Simulation summary

Hf$_3$MgN (space group Pm-3m) by r2SCAN meta-GGA → bulk modulus 148 GPa
AlGaInAs$_3$ (space group Cc) by MACE-MPA-0 (machine-learned potential) → bulk modulus 62 GPa
ZnAg$_2$SiSe$_3$S (space group Pmn2$_1$) by PET-OMat-S+D3(BJ) (machine-learned potential) → bulk modulus 59 GPa
Cu$_2$V$_3$ (space group I4/mmm) by PET-MAD-S 1.6 (machine-learned potential) → bulk modulus 164 GPa
Ti2Co2Al (space group Immm) by PET-OMat-S (machine-learned potential) → bulk modulus 153 GPa
Si$_4$GeSn$_3$ (space group R3m) by PET-OMAD-S (machine-learned potential) → bulk modulus 60 GPa
CuMo$_4$ (space group I4/m) by EAM (force field) → bulk modulus 191 GPa
Li2ZnGeTe2Se2 (space group P1) by PET-MAD-S 1.6 (machine-learned potential) → bulk modulus 32 GPa
Cd$_2$As$_3$P (space group C2) by GGA-PBEsol → bulk modulus 47 GPa
MgYGaSn (space group Pmmm) by GGA-PBEsol → bulk modulus 63 GPa
Zn$_4$ScBa (space group Pmmm) by r2SCAN meta-GGA → bulk modulus 45 GPa
GaCuPdBa (space group R3m) by rev-vdW-DF2 → bulk modulus 54 GPa